Computed values

At the LDA level, YFeTe3 (space group Pm-3m) (remark: doubtful) shows a formation energy from the elements of -0.17 eV/atom.
At the TPSS level, Mn2AsBr (space group P3m1) (remark: doubtful: it includes the strain energy of another functional's geometry) shows a formation energy from the elements of -0.07 eV/atom.
According to AM05, Mg2Zn3S5 (space group R3m) has a formation energy from the elements of -0.92 eV/atom.
According to PBEsol, SrCdBiF (space group P4/nmm) has a formation energy from the elements of -1.69 eV/atom.
According to PBEsol, Hf4NbN5 (space group R-3m) has a formation energy from the elements of -1.84 eV/atom.
At the PBE level, K3TaNb2O9 (space group Cm) (remark: doubtful: it includes the strain energy of another functional's geometry) shows a formation energy from the elements of -2.57 eV/atom.
According to PBE, CaPt5 (space group P6/mmm) has a formation energy from the elements of -0.53 eV/atom.
At the PET-OMAD-S (machine-learned potential) level, Ag6CTe (space group P-6m2) shows a formation energy from the elements of 0.73 eV/atom.
According to PBEsol, Zn3SSeTe (space group P3m1) has a formation energy from the elements of -0.57 eV/atom.
According to PBEsol+D3(BJ), CsKAu2 (space group P4/mmm) (remark: doubtful: it includes the strain energy of another functional's geometry) has a formation energy from the elements of -0.06 eV/atom.
According to LAK, CoNi3Pt8 (space group Pm-3m) (remark: doubtful: it includes the strain energy of another functional's geometry) has a formation energy from the elements of 0.04 eV/atom.
At the LDA level, an atomically thin sheet of MnSiS3 shows a formation energy from the elements of -0.61 eV/atom.